Calculated properties

- α-Al<sub>2</sub>O<sub>3</sub>, oxygen self-interstitial, charge 0, atom: Al with 7 O at 1.85 to 2.26 Å, 2.3 Å from the defect: r2SCAN ΔSCF (remark: such values missed their lab check, which had only other elements) Al 2p core-level binding energy shift from the defect-free crystal 0.19 eV, initial-state contribution to the Al 2p core-level shift relative to the perfect crystal 0.21 eV, ΔE<sub>B</sub>(Al 2p) due to final-state effects (vs. the pristine host) -0.02 eV
- Al<sub>2</sub>O<sub>3</sub>/GaSb(001) stack (Ga-terminated substrate), Al atom (bonded to 5 O at 1.79 to 1.97 Å; 1.4 Å into the amorphous Al2O3 from the interface) in a stack: r2SCAN ΔSCF on HSE06 geometries (remark: atoms' shifts narrowly missed their lab check; one small model of the interface; the frozen core made Al's shifts 12% off in test molecules) Al 2p binding energy shift relative to the average inside the amorphous Al<sub>2</sub>O<sub>3</sub> -0.18 eV
- Al<sub>2</sub>O<sub>3</sub> on Si(001) with an interfacial SiO<sub>2</sub> layer, Al atom (bonded to 5 O at 1.72 to 2.00 Å; 0.9 Å into the amorphous SiO2 from the SiO2/Al2O3 interface nearest the channel's upper face) in a stack: r2SCAN ΔSCF on HSE06 geometries (remark: atoms' shifts narrowly missed their lab check; one small model of the interface; a final state kept from drawing electrons into an empty level; the frozen core made Al's shifts 12% off in test molecules; includes this model's interface dipole) Al 2p binding energy shift relative to the average inside the amorphous Al<sub>2</sub>O<sub>3</sub> 0.99 eV
- pseudomorphic Al0.25Ga0.75N on GaN(0001), Al atom (bonded to 4 N at 1.83 to 2.29 Å; 2.7 Å from the defect's centre; 1.7 Å into the Al0.25Ga0.75N from the interface at the N face (000-1) of GaN) at an N vacancy (charge +3; 0.9 Å into the GaN from the interface at the N face (000-1) of GaN) in a stack: r2SCAN ΔSCF on HSE06 geometries (remark: atoms' shifts narrowly missed their lab check; one small model of the interface; the alloy is an ordered stand-in; the frozen core made Al's shifts 12% off in test molecules) Al 2p core-level shift relative to the same atom in the defect-free structure 1.55 eV
- bilayer of a-Al<sub>2</sub>O<sub>3</sub> on top of a-InGaZnO<sub>4</sub>, Al atom (bonded to 4 O at 1.75 to 1.80 Å; 3.2 Å from the defect's centre; 0.4 Å into the amorphous Al2O3 from the interface) at interstitial H (charge +1; 2.2 Å into the amorphous InGaZnO4 from the interface) in a stack: PBEsol ΔSCF on HSE06 geometries (remark: atoms' shifts narrowly missed their lab check; one small model of the interface; includes a wider rearrangement of the stack; the frozen core made Al's shifts 12% off in test molecules) Al 2p core-level shift relative to the same atom in the defect-free structure 0.51 eV, initial-state contribution to the Al 2p core-level shift relative to the same atom without the defect 0.51 eV, ΔE<sub>B</sub>^final(Al 2p), screening term only, vs. the same atom without the defect 0.00 eV
- amorphous Al<sub>2</sub>O<sub>3</sub> sandwiched between TiN(001) electrodes with 5.2 additional O atoms/nm², Al atom (bonded to 4 O at 1.72 to 1.92 Å; 2.7 Å from the defect's centre; 5.3 Å into the amorphous Al2O3 from the electrode's outer plane) at an O vacancy (3.8 Å into the amorphous Al2O3 from the electrode's outer plane) in a stack: LAK ΔSCF on r2SCAN geometries (remark: atoms' shifts narrowly missed their lab check; one small model of the interface; the stack has a lower, rebuilt form; the shift's zero is unsure by a few tenths of an eV; the frozen core made Al's shifts 12% off in test molecules) Al 2p core-level shift relative to the mean binding energy 3 to 5.5 Å from the metal in defect-free amorphous Al<sub>2</sub>O<sub>3</sub> 0.81 eV
- Al<sub>2</sub>O<sub>3</sub>/cation-terminated In<sub>0.5</sub>Ga<sub>0.5</sub>As(001), Al atom (bonded to 4 O at 1.79 to 1.84 Å; 2.2 Å from the defect's centre; 4.6 Å into the amorphous Al2O3 from the interface) at an O vacancy (charge +2; 4.5 Å into the amorphous Al2O3 from the interface) in a stack: r2SCAN ΔSCF on HSE06 geometries (remark: atoms' shifts narrowly missed their lab check; one small model of the interface; the alloy is an ordered stand-in; the frozen core made Al's shifts 12% off in test molecules) core-level shift (CLS) of Al 2p from its mean binding energy inside the pristine (defect-free) amorphous Al<sub>2</sub>O<sub>3</sub> 1.44 eV
- AlN, carbon-hydrogen pair (C<sub>N</sub>–H<sub>i</sub>), charge 0, atom: Al with 3 N at 1.89 to 1.90 Å and 1 C at 1.94 Å, 1.9 Å from the defect: PBEsol ΔSCF on r2SCAN geometries (remark: such values missed their lab check, which had only other elements) Al 2p core-level binding energy shift from the defect-free crystal 0.07 eV
- monoclinic InGaZnO<sub>4</sub> (P2/m), aluminum-fluorine pair (Al<sub>Ga</sub>–F<sub>O</sub>), Ga and Zn ordered in rows, charge +1, on the O site with 1 Ga at 1.94 Å and 3 In at 2.21 to 2.23 Å, atom: Al with 4 O at 1.77 to 1.91 Å and 1 F at 2.04 Å, part of the defect: r2SCAN ΔSCF (remark: such values missed their lab check, which had only other elements) Al 2p core-level shift with respect to Al_Ga in the 0 charge state 0.53 eV, initial-state term of ΔE<sub>B</sub>(Al 2p) (reference: Al on the Ga site, defect charge 0) 0.45 eV, final-state component of the Al 2p CLS (vs. Al_Ga with q = 0) 0.08 eV
- Al2O3 on Si(001), Al atom (bonded to 5 O at 1.76 to 1.97 Å; 1.9 Å from the defect's centre; 2.1 Å into the amorphous Al2O3 from the interface) at an O vacancy (charge 0; 0.2 Å into the amorphous Al2O3 from the interface) in a stack: HSE06 ΔSCF (remark: atoms' shifts narrowly missed their lab check; one small model of the interface; includes a wider rearrangement of the stack; the frozen core made Al's shifts 12% off in test molecules) Al 2p core-level shift relative to the same atom in the defect-free structure -0.10 eV
- bilayer of a-Al<sub>2</sub>O<sub>3</sub> on top of a-InGaZn<sub>4</sub>O<sub>7</sub>, Al atom (bonded to 4 O at 1.76 to 1.77 Å; 5.2 Å into the amorphous Al2O3 from the interface) in a stack: HSE06 ΔSCF (remark: atoms' shifts narrowly missed their lab check; one small model of the interface; the frozen core made Al's shifts 12% off in test molecules) Al 2p binding energy shift relative to the average inside the amorphous Al<sub>2</sub>O<sub>3</sub> 0.23 eV
- bilayer of a-Al<sub>2</sub>O<sub>3</sub> on top of a-SiO<sub>2</sub>, Al atom (bonded to 4 O at 1.75 to 1.81 Å; 4.8 Å into the amorphous Al2O3 from the interface) in a stack: HSE06 ΔSCF (remark: atoms' shifts narrowly missed their lab check; one small model of the interface; the frozen core made Al's shifts 12% off in test molecules) Al 2p binding energy shift relative to the average inside the amorphous Al<sub>2</sub>O<sub>3</sub> 0.33 eV